| crystal | case | functional | remark | isotropic C-13 hyperfine coupling of the atom with the most spin at charge state 0 [MHz] |
|---|---|---|---|---|
| Si vacancy with added 3 H near the interface of nitrided SiO2 on 4H-SiC(11-20) | 2.2 Å on the 4H-SiC side of interface 1 | hybrid DFT (HSE06) | one site in one model; this method missed its lab check | 91.4 |